First-principles data

| crystal | symmetry | case | method | remark | result |
|---|---|---|---|---|---|
| GeP | - | Se substituting for P in a sheet, 1 in 24 | DFT-r2SCAN | - | lattice constant a 3.633 Å; height between the outermost atoms 4.622 Å; mean distance from the doped site to its 3 nearest neighbours 2.486 Å; change in area per atom 0.097 % |
| monoclinic CuCdAlTe3 | Cm | (010)-oriented surface, 8.7 Å film | HISS | - | electron affinity 3.41 eV |
| tetragonal Sc3Ru2Co | P4/mmm | (101)-oriented surface, 11.9 Å film | DFT-PBEsol | - | density of states within about 0.2 eV of the Fermi level 0.964 states/eV per atom |
| tetragonal Co2ZnSi | P4/mmm | (110)-oriented surface, 11.4 Å film | DFT-PBEsol | - | surface energy 2.19 J/m² |
| tetragonal PdNiGe | P4/nmm | Ga-on-Ni substitution (Ga_Ni), 1 in 8 | DFT-r2SCAN | - | substitution energy 2.01 eV |
| orthorhombic CsK2Li3Se3O12 | Imm2 | - | r²SCAN+D3(BJ)-ATM | - | formation energy -1.54 eV per atom |
| hexagonal MgLaRu | P-62m | (10-10)-oriented surface, 12.5 Å film | DFT-r2SCAN | - | mean distance to the nearest neighbour 2.561 Å; distance between the film's outermost nuclei 11.98 Å; shortest distance between two atoms 2.287 Å |
| hexagonal UCuGe | P-6m2 | - | DFT-HSE06 | - | net magnetic moment 0.93 μB per atom |
| tetragonal MgCdSe2 | I-42d | - | PBEsol+D3(BJ) | - | hole mass (harmonic mean over directions) 0.343 m_e |
| CaAu2GaGe | P4/nmm | - | DFT-HSE06 | - | density of states within about 0.2 eV of the Fermi level 0.345 states/eV per atom |
| monoclinic Sc6O5 | C2/m | neutral O vacancy defect (Vac_O) (site 3 of 3), 33-atom cell, O-rich | DFT-HSE06 | doubtful: it includes the strain energy of another functional's geometry | formation energy 5.68 eV |
| CaSeO3 | P21/c | Sb substituting for Se, 1 in 8 | DFT-r2SCAN | - | net spin moment of the cell 1 μB; largest spin moment on one atom 0.168 μB |
| monoclinic KNaZnSe2 | C2/c | (001)-oriented surface, 10.8 Å film | DFT-PBEsol | - | electron affinity 2.68 eV |
| orthorhombic Ta3Mo5 | Cmmm | neutral Mo on the Ta site (Mo_Ta) (site 2 of 2), 32-atom cell, Mo-rich | vdW-DF-cx | doubtful: it includes the strain energy of another functional's geometry | formation energy -0.09 eV |
| cubic Ti4Au4AlTl3 | P-43m | - | DFT-PBEsol | - | volume 20.3 Å³ per atom |
| trigonal Ba3CaGe2O8 | P-3m1 | Se-on-O substitution (Se_O) (2-fold site), 1 in 16 | SOGGA11 | - | substitution energy 1.85 eV |
| monoclinic In3SnBi | P21/m | - | DFT-r2SCAN | doubtful | density of states within about 0.2 eV of the Fermi level 0.280 states/eV per atom |
| monoclinic Cu2Ni5 | C2/m | - | EAM (force field) | - | shear modulus (Hill average) 80.93 GPa; Young's modulus (Hill average) 208.8 GPa; highest zone-centre vibration of the computed cell 289.4 cm⁻¹; Poisson's ratio (Hill average) 0.290; longitudinal speed of sound in a polycrystal 5.531 km/s; transverse speed of sound in a polycrystal 3.008 km/s |
| pyrite-type SnO2 | Pa-3 | Pb substituting for Sn, 1 in 8 | TM | doubtful: it includes the strain energy of another functional's geometry | substitution energy 2.68 eV |
| LaGe | P21/m | - | DFT (LDA) | - | density of states within about 0.4 eV of the Fermi level 0.824 states/eV per atom |
| monoclinic Sc2TiRu3Si3 | Cm | Sb-on-Si substitution (Sb_Si) (next to 3 Ru, 4 Sc and 2 Ti), 1 in 9 | AM05 | doubtful: it includes the strain energy of another functional's geometry | substitution energy 1.05 eV |
| Ge3C2 | Imm2 | neutral H interstitial, 30-atom cell, Ge-rich | DFT-r2SCAN | - | formation energy 1.49 eV |
| tetragonal ScPd14Ag | P4/mmm | neutral Pd vacancy defect (Vac_Pd) (site 4 of 5), 32-atom cell, from the pure elements | DFT (LDA) | doubtful: it includes the strain energy of another functional's geometry | formation energy 1.81 eV |
| cubic CaYAuGe | F-43m | (110)-oriented surface, 7.5 Å film | TASK | doubtful | density of states within about 0.2 eV of the Fermi level 0.154 states/eV per atom |